Calculated properties

When an adlayer of cod on Al/Ir-terminated IrAl(110) (1.02 nm² cell, cod: 1,5-cyclooctadiene) is calculated with r2SCAN+rVV10//rev-vdW-DF2 (remark: not checked against measurements; a forced packing, past saturation), the ΔE_ads per adsorbate (mean, 3.9 nm^-2, negative = exothermic) is -0.98 eV.
We ran HSE06 on the O interstitial in beta-trisilicon tetranitride (charge -1, spin 1/2, about Cs symmetry, nucleus: O with 1 Si at 1.76 Å, part of the defect and with the most spin) (remark: this charge is never the stable one) and found that its smallest-magnitude principal value of the ¹⁷O hyperfine tensor is 76.5 MHz, its ¹⁷O A-tensor eigenvalue of intermediate magnitude is 77.6 MHz, its ¹⁷O principal hyperfine coupling constant (largest in magnitude) is -286 MHz and its core-polarization contribution to the ¹⁷O isotropic hyperfine coupling constant is 104 MHz.
We ran PBEsol ΔSCF on r2SCAN+rVV10 geometries on an S atom (bonded to H and C, and to Co of the surface) of intact adsorbed BuSH on clean CoSi2(111) surface with Si–Co–Si trilayer termination (surface coverage 0.91 nm⁻²) (remark: its lab check passed, but had no case like this) and found that its S 2p3/2 XPS peak position on a Fermi-referenced binding-energy scale calibrated with one measured line is 163.54 eV.
We ran PBEsol (partly with r2SCAN force constants) + T-matrix and Boltzmann transport on Te on C's site in 3C-SiC [F-43m] (charge +2, no free-carrier scattering) (remark: the same calculation in r2SCAN missed its lab check on dopants that give free carriers; the defect's scattering is probably a little low; may not be converged in the phonon mesh) and found that its defect concentration giving Δκ_L/κ_L,0 = −10% at room temperature is 1.4e+18 per cm³ and its defect concentration giving Δκ_L/κ_L,0 = −50% at room temperature is 3.8e+19 per cm³.